{"compound": "isolated slab with 6 metal-atom layers built from bulk ferroelectric Pca21 Hf0.5Zr0.5O2 in the (001) orientation", "system": "P along c, Hf and Zr in alternate planes, 1×2 periodicity, 2 OH⁻ on the positive polar surface and 2 H⁺ on the negative polar surface, doping 1 Ca_Hf and 1 V_O per 53 Å², dopant sites in the top cation layer of the negative polar surface", "method": "r2SCAN on r2SCAN+rVV10 geometries", "remark": "the same calculation in r2SCAN+rVV10 missed its lab check; includes a rearrangement of a face with the dopants in the middle", "E_seg of Ca from mid-film, negative = favorable [eV per Ca]": -0.941}